Compound; Method; Remark; Shortest bond from adsorbate C to surface Sc [Å]; Shortest bond from adsorbate H to surface Sc [Å]; Shortest bond from adsorbate I to surface Sc [Å]; Longest C-C bond length within the adsorbate [Å]; C-H bond length within the adsorbate [Å]; C-Si bond length within the adsorbate [Å]
cyclo[C(CH₃)CH(SiI₂)CHCHCH] adsorbed on a Sc/Si-terminated ScSi(010) slab (axes c < a < b); rev-vdW-DF2; some starts fell apart, so it may be short-lived; 2.46; 2.27; 2.97; 1.50; 1.17; 1.98